DFT results

formula  space group  system  theory  result
TiAl2  Pmmn  -  PBEsol  average DOS within approximately ±0.4 eV of the Fermi level 0.730 states/eV per atom
TaSiTe  P4/nmm, No. 129  -  LDA  average DOS within approximately ±0.2 eV of the Fermi level 0.444 states/eV per atom
NaGaGeS4  I-4  -  HSE06  a-axis length 6.206 Å; cell length c 8.946 Å
Ti₂NbCo₆Pt₃  Pm, No. 6  substitutional Fe impurity at the Pt site (next to 8 Co, 2 Nb and 2 Ti), 1 out of 6  PBEsol  average DOS within approximately ±0.4 eV of the Fermi level 0.963 states/eV per atom; spin polarization near the Fermi level -7.66 %; net magnetic moment of the simulation cell (spin only) 2.994 μ_B; largest on-site spin moment 1.514 μ_B
Sc2Ag2SnS6  C2/m  (010) surface, 11.2 Å film  HSEsol  E_vac − E_CBM 4.15 eV
Ti₄NbCN₄  R-3m, No. 166  neutral Ti vacancy (next to 3 C and 3 N), periodic cell with 40 atoms  HSEsol  average DOS within approximately ±0.4 eV of the Fermi level 0.260 states/eV per atom
Ga₂SSe₂  Imm2, No. 44  -  HSE06  calculated largest eigenvalue gap in the neighborhood of the Fermi level 2.461 eV; calculated HOMO-LUMO gap 2.461 eV
MnNi3Ga  C2/c  -  PET-OMat-S (machine-learned potential)  E_form -0.25 eV/atom